- Na8SSe3 (Pm-3m, no. 221): PET-OMat-S (machine-learned potential) shear modulus (VRH average) 13.10 GPa, isotropic Young's modulus in the Voigt–Reuss–Hill (VRH) scheme 32.81 GPa, maximum zone-centre phonon frequency ω_max of the modelled cell 219.4 cm^-1, formation energy referenced to the Fm-3m phases of Na2Se and Na2S 3.000 meV per atom, VRH Poisson's ratio 0.252, longitudinal wave velocity of the polycrystalline aggregate 4.044 km s⁻¹
- Cd2MgTe6Zn3 (P3m1, no. 156): PBEsol cell volume per atom 30.8 A^3/atom
- CuSiSr (P4/nmm, no. 129): TPSS enthalpy of formation -0.31 eV atom⁻¹
- Ca2CsRbSb2 (P4mm, no. 99): PBEsol enthalpy of formation -0.83 eV atom⁻¹
- P2YZr (R-3m, no. 166): HSE06 average DOS within approximately ±0.2 eV of the Fermi level 0.328 states/eV per atom, average electron speed at the Fermi level 7.335 10⁵ m/s
- AlRu2Si (Fm-3m, no. 225), uniaxial strain ∥ [110]: +1%: r²SCAN wavenumber of the lowest-lying optical phonon at the Brillouin zone centre (negative if imaginary) 199.0 cm^-1
- AuLaSb2Zn (P3m1, no. 156): LDA cell volume per atom 26.2 A^3/atom
- Co3Ga4Ti (P4/mmm, no. 123), lattice fixed to that of MnCo3Ga4: r²SCAN (remark: doubtful: a control may not isolate what it is meant to, or may not be quite as described) wavenumber of the lowest-lying optical phonon at the Brillouin zone centre (negative if imaginary) 98.59 cm^-1
- C3Mo3Ta2V (P3m1, no. 156), lattice fixed to that of Ta2Nb3VC3: r²SCAN+D3(BJ) average DOS within approximately ±0.2 eV of the Fermi level 0.460 states/eV per atom
- AlBaGaO4 (Cc, no. 9): HSE06 hole conductivity effective mass (directional harmonic mean) 1.620 m_e, shear modulus (VRH average) 38.79 GPa, isotropic Young's modulus in the Voigt–Reuss–Hill (VRH) scheme 100.9 GPa, maximum zone-centre phonon frequency ω_max of the modelled cell 891.4 cm^-1, formation energy referenced to the Ama2 phases of BaAl2O4 and BaGa2O4 3.752 meV per atom, VRH Poisson's ratio 0.300
- Cu4DyIn (F-43m, no. 216): PBEsol computed bandgap energy 0.00 eV
- N2TaY (P6_3/mmc, no. 194): r²SCAN average DOS within approximately ±0.2 eV of the Fermi level 0.023 states/eV per atom
- Mo2NbReSe8 (Pmm2, no. 25), +3% biaxial strain in (010), no Poisson relaxation: TM computed bandgap energy 0.00 eV
- Cd3O2Te4Zn3 (Cm, no. 8): r²SCAN enthalpy of formation -0.59 eV atom⁻¹
- Bi2Cd2GeP2Si (C2, no. 5): PBEsol incompressibility 52 GPa
- IrRhW2 (P4/mmm, no. 123): PBEsol+DMFT maximum PM-phase persistent d-shell moment 0.033 μB, highest instantaneous on-site magnetic moment of the d electrons 1.263 μB, quasiparticle mass enhancement 1.021
- TiCr2 (Fd-3m), +1% uniaxial strain along [111], other dimensions held: PBEsol wavenumber of the lowest-lying optical phonon at the Brillouin zone centre (negative if imaginary) 230.8 cm^-1
- Al3CoIr2 (P-3m1, no. 164): PBEsol incompressibility 227 GPa
- CuIr2Rh2 (Cm, no. 8): PET-OMAD-S (machine-learned potential) (remark: without LO-TO splitting) ω_max(Γ) 224 cm^-1
- AsGaSr (P3m1, no. 156): PET-OMat-S+D3(BJ) (machine-learned potential) incompressibility 43 GPa
- CCoCuY2 (P4/mmm, no. 123): PET-OMat-S (machine-learned potential) cell volume per atom 17.5 A^3/atom
- Li2MgRb2Se4Zn (C222, no. 21): HSE06 (remark: doubtful: it includes the strain energy of another functional's geometry) formation energy referenced to the I-4m2 phases of RbLiZnSe2 and RbLiMgSe2 2.407 meV per atom
- GeLaPd2Si (I4mm, no. 107): r²SCAN cell volume per atom 18.9 A^3/atom
- AlVO4 (F-43m): PBEsol+U computed E_g (direct) 3.638 eV